HSE06 gives the Zr-S pair (ZrAl–SN) in wurtzite AlN (P63mc) (charge -1, spin 1/2, about C1 symmetry, nucleus: S with 3 Al at 2.18 to 2.19 Å and 1 Zr at 2.42 Å, part of the defect, 2.42 Å from the atom with the most spin) (remark: the ground state is unsure) a ³³S quadrupolar coupling constant CQ of 3.91 MHz, a quadrupole asymmetry parameter of 0.19, an atomic spin population (Voronoi partitioning) of 0.063 electrons, a spin-up minus spin-down s occupation in the atom's PAW sphere of -0.002 electrons, an integrated p spin density inside the atomic PAW sphere of -0.008 electrons and a d-projected spin magnetization within the atom's PAW sphere of 0.019 electrons. r2SCAN on HSE06 geometries predicts that the S-Li pair (SO–LiGa) in monoclinic Ga2O3 (charge -1, spin 1/2, on the Ga site with 4 O at a mean 1.84 Å and the O site with 3 Ga at a mean 1.91 Å, about Cs symmetry, nucleus: S with 2 Ga at 2.30 Å and 1 Li at 2.37 Å, part of the defect and with the most spin) (remark: this charge is never the stable one) has a ³³S quadrupolar coupling constant CQ of -31.8 MHz and an atomic spin population (Voronoi partitioning) of 0.696 electrons. HSE06 predicts that the S-Pt pair (SSi–PtSi) in c-Si (charge -1, spin 1/2, about Cs symmetry, nucleus: S with 2 Si at 2.20 Å and 1 Pt at 2.40 Å, part of the defect, 2.4 Å from the atom with the most spin) (remark: this charge is never the stable one) has a ³³S quadrupolar coupling constant CQ of 20.0 MHz, a quadrupole asymmetry parameter of 0.59, an atomic spin population (Voronoi partitioning) of 0.019 electrons, a spin-up minus spin-down s occupation in the atom's PAW sphere of -0.002 electrons, an integrated p spin density inside the atomic PAW sphere of -0.008 electrons and a d-projected spin magnetization within the atom's PAW sphere of 0.007 electrons.